- Sr2CaBN3(110) surface (No. 123), 13.0 Å thick film: PBEsol calculated minimum direct energy gap 0.938 eV
- HfZrCr4 (No. 216), chromium-site vanadium, 1 of 16 replaced: PBEsol density of states within about 0.4 eV of the Fermi energy 0.841 states/eV per atom
- Y4CoPd(110) surface (No. 15), 12.7 Å thick film: r2SCAN density of states within about 0.2 eV of the Fermi energy 1.116 states/eV per atom
- manganese aluminum (No. 123): LDA density of states within about 0.4 eV of the Fermi energy 0.643 states/eV per atom, spin polarisation of the electronic states near the Fermi level -37.06 %, largest local spin magnetic moment μ_spin 2.248 μ_B; vs expt.: MnAl (τ, P4/mmm): ordered moment 1.94 μB (for Mn)
- La6RhTe2 (No. 157), lanthanum-site hafnium (Hf_La) (14-fold site), 1 of 18 replaced: BEEF-vdW density of states within about 0.4 eV of the Fermi energy 1.185 states/eV per atom
- CaSnS2(001) surface (No. 129), 11.4 Å thick film: PBEsol CBM depth below vacuum 3.44 eV
- Ba6NO3F2 (C2/m), neutral O vacancy (site 1 of 2), 36-atom cell, from the pure elements: SevenNet-l3i5 (machine-learned potential) E_form 6.13 eV
- KAg3Te2(110) surface (No. 12), 13.0 Å thick film: PBEsol+D3(BJ) VBM depth below vacuum 4.13 eV
- CsLiCl2(001) surface (No. 129), 9.4 Å thick film: MS2 (remark: doubtful: it includes the strain energy of another functional's geometry) surface energy 0.09 J m⁻²
- Y4PdCu2Zn(11-20) surface (No. 166), 4.9 Å thick film: PBEsol density of states within about 0.2 eV of the Fermi energy 1.075 states/eV per atom
- FrCdP(100) surface (No. 129), 6.7 Å thick film: HSEsol+SOC CBM depth below vacuum 2.65 eV
- Tl5Te3 (No. 140), neutral thallium on the tellurium site (Tl_Te) (8-fold site), supercell of 32 atoms, under thallium-rich conditions: PET-OMat-S (machine-learned potential) E_form -0.08 eV